With rev-vdW-DF2, we obtain for the reaction SiH3N(CH3)2* → N(CH3)2* + SiH3* on Si-terminated C54-TiSi2(111) precovered with 10.3 Cl per nm² (1.36 nm² cell) (remark: the layer has a lower arrangement that the search missed; the barrier may be too high, as the path starts above the reactants' lowest state; the surface itself rearranges; counts from the reactant's rearranged layer; the top may be too high, as its layer is in a higher form than the reactant's; may include a further rebuilding of the surface; DFT didn't follow the whole path) a length of the breaking N-Si bond in the transition state of 1.91 angstrom, a magnitude of the imaginary vibrational wavenumber at the saddle point, slab kept rigid of 131 cm^-1, a Bader charge on the adsorbate in the transition state (net) of -0.09 e and a change in forward activation energy on including zero-point energy of 0.05 eV.
Calculations on bond scission in adsorbed SiN(CH3)2 yielding N(CH3)2* + Si* on the Co/Si termination of CoSi2(110) with rev-vdW-DF2 yield a length of the breaking N-Si bond in the transition state of 2.41 angstrom, a magnitude of the imaginary vibrational wavenumber at the saddle point, slab kept rigid of 187 cm^-1, a Bader charge on the adsorbate in the transition state (net) of -0.32 e and a change in forward activation energy on including zero-point energy of -0.01 eV.
Calculations on the reaction SiN(CH3)2* + H* → HN(CH3)2* + Si* on Si-terminated ZrSi2(021) (axes c < a < b) with rev-vdW-DF2 (remark: the saddle is only one stage's, and another may be higher; DFT didn't follow the whole path) yield a length of the breaking N-Si bond in the transition state of 1.88 angstrom, a dTS(N-H), forming bond of 1.54 angstrom, a magnitude of the imaginary vibrational wavenumber at the saddle point, slab kept rigid of 1224 cm^-1, a Bader charge on the adsorbate in the transition state (net) of -0.26 e and a change in forward activation energy on including zero-point energy of -0.06 eV.
Calculations on SiI2N(CH3)2* dissociation into N(CH3)2* + SiI2* on ScSi(010) with a mixed Sc/Si termination (c < a < b) with rev-vdW-DF2 (remark: a reactant or product has no intact minimum; further bonds break past the saddle) yield a length of the breaking N-Si bond in the transition state of 2.71 angstrom, a magnitude of the imaginary vibrational wavenumber at the saddle point, slab kept rigid of 115 cm^-1, a Bader charge on the adsorbate in the transition state (net) of -1.36 e and a change in forward activation energy on including zero-point energy of -0.06 eV.